{"compound": "gas-phase dissociative ionization e⁻ + TeH(SMe) → Te(SMe)⁺ + H + 2 e⁻", "method": "PBE0-D3(BJ)//ωB97X-D3(BJ)", "remark": "not checked against measurements; a ground state's spin is unsure", "0 K thermochemical limit for the reaction [eV]": 10.60}
{"compound": "(101)-oriented α-cristobalite SiO₂ with surface concentrations of 2.4 × 10¹⁴ OSi(CH3)3/cm² and 2.4 × 10¹⁴ OH/cm²", "system": "C atom (in C4H8O; bonded to 2 H and 2 C; one of 2 alike) of reacted butanal (turned into C5H11O (with CH3 from the slab, on Si)), θ = 0.61 nm⁻²", "method": "PBEsol ΔSCF on r²SCAN+rVV10 geometries", "remark": "not checked against measurements; one of several forms of this termination; other products may be lower", "core-level C 1s binding-energy shift (relative to C bonded to 2 H and 2 C in gaseous butanal, 1.52 and 1.52 Å from its heavy neighbours) [eV]": -1.24}